| Compound | Space group | Theory | Bulk modulus K [GPa] |
|---|---|---|---|
| MnNi7 | Fm-3m | GGA-PBEsol | 215 |
| WHfMo2S8 | P-6m2 | rVV10 | 54 |
| Li2SrPbAs2 | P-3m1 | SevenNet-l3i5 (machine-learned potential) | 41 |
| Li2SrTe2 | P-3m1 | PET-OMat-S (machine-learned potential) | 29 |
| sodium hexafluorotitanate (Na2TiF6) | P-31m | PET-MAD-S 1.6 (machine-learned potential) | 50 |
| Al6P2As3Sb | P3m1 | PET-MAD-S 1.6 (machine-learned potential) | 69 |
| LiScIrSb | F-43m | MACE-MPA-0 (machine-learned potential) | 154 |
| Mn2SiMoC4 | P3m1 | PET-OMat-S (machine-learned potential) | 215 |
| Sr4Te2BrCl3 | Cm | PET-OMat-S+D3(BJ) (machine-learned potential) | 34 |
| CsNaMg2AsP | Imm2 | PET-MAD-S 1.6 (machine-learned potential) | 24 |
| ScPd5Al4 | P4/mmm | GGA-PBEsol | 157 |
| RhAl3 | Pm-3m | GGA-PBEsol | 148 |